| Formula | Symmetry | Case | Method | Result |
|---|---|---|---|---|
| AlPd$_5$ | Pmmn | - | PBEsol+DMFT | largest paramagnetic-state d-shell local moment at long times 0.051 μB; largest instantaneous d-shell magnetic moment 0.693 μB; m*/m$_{band}$ 1.085 |
| C$_6$N$_6$Na$_2$Pt | P$\bar{3}$1m | (0001) in-plane biaxial strain of +1% | HSE06 | calculated E$_g$ (direct) 7.279 eV; total energy per atom referenced to zero strain 0.096 meV atom⁻¹; mean biaxial stress (tension positive) 0.212 GPa |